Relaxed structures from a DFT study of the gas-phase silylation CuI + Si2Cl6 → Cu(SiCl3) + SiCl3I

They can include metastable forms and fragments. Learned potentials proposed many of the starting structures.

The reactants' complex (6 Cl, 1 Cu, 1 I and 2 Si atoms, singlet), relaxed in ωB97X-D3(BJ):
10
pbc="F F F"
Cu -0.745 -1.701 1.604
I -1.515 -3.906 1.133
Cl -1.853 -0.593 -1.16
Si -0.506 0.905 -1.201
Cl 0.414 1.012 -2.997
Cl -1.386 2.67 -0.747
Si 1.087 0.492 0.417
Cl 0.066 0.317 2.23
Cl 2.364 2.041 0.617
Cl 2.074 -1.236 0.104
